Simulation summary

tetraphosphorus decasulfide (P₄S₁₀) (P1̄, #2) was studied in r2SCAN+rVV10, where its electron mass (at 28° from the normal to the ab plane) equals 1.6 m_e, its electron mass (at 22° from the normal to the ac plane) equals 3.2 m_e and its electron mass (at 15° from a) equals 3.5 m_e. Within DFT-r2SCAN, Y4ZnSn3 (Pmm2) is found to have a mean Bader charge (Y) of 1.55 e, a mean Bader charge (Zn) of -1.31 e and a mean Bader charge (Sn) of -1.63 e. Within DFT-HSE06, MgSO4·5H2O (P-1) is found to have a calculated band gap of 7.11 eV. Within r2SCAN+U, KNpO₂(CO₃) (P6₃/mmc, #194) is found to have a nearest neighbours (C–O) of 1.28 Å, a nearest neighbours (Np–O) of 1.81 Å and a nearest neighbours (K–O) of 3.01 Å. Y₃Pt₂Au (P4/mmm, #123) was studied in DFT-r2SCAN, where its mean Bader basin volume (Y) equals 14.8 Å³, its mean Bader basin volume (Pt) equals 28.5 Å³ and its mean Bader basin volume (Au) equals 29.3 Å³. Within DFT-HSE06, LuBiO4 (C2/c) is found to have a calculated band gap of 2.03 eV. Within r2SCAN+rVV10, Tl₄HfTe₄ (R3̄, #148) is found to have an energy of formation of -0.57 eV per atom. Ca₃Cu₂Zn (P4/mmm, #123) was studied in DFT-r2SCAN, where its field gradient Vzz (Cu) equals -0.68 ×10²¹ V/m², its field gradient's asymmetry (Cu) equals 0.00, its quadrupole coupling size (Cu) equals 3.63 MHz and its highest NQR line (Cu) equals 1.81 MHz.